DFT results

Within DFT-HSE06, As on C's site next to a vacancy of C in C in Fd-3m (charge +1, spin 1, about D3d symmetry, nucleus: C with 3 C at 1.51 to 1.54 Å and 1 As at 2.02 Å, with the most spin, mean of 6 alike) is found to have an isotropic HFCC for ¹³C of 29.8 MHz, an anisotropic ¹³C HFC A_aniso (A∥ = A_iso + 2A_aniso) of 11.8 MHz, a Voronoi spin population of the atom of 0.201 electrons, a l = 0 projected spin population in the atom's PAW sphere of 0.012 electrons and a spin-up minus spin-down p occupation in the atom's PAW sphere of 0.129 electrons.
Within PBEsol on HSE06 geometries, In on Si's site next to interstitial C in diamond cubic Si in Fd-3m (charge 0, spin 1/2, about Cs symmetry, nucleus: C with 3 Si at 1.80 to 1.83 Å, part of the defect and with the most spin) (remark: sensitive to the k-mesh; rough, as it's sensitive to the k-mesh) is found to have an isotropic HFCC for ¹³C of 16.1 MHz and an anisotropic ¹³C HFC A_aniso (A∥ = A_iso + 2A_aniso) of 18.1 MHz.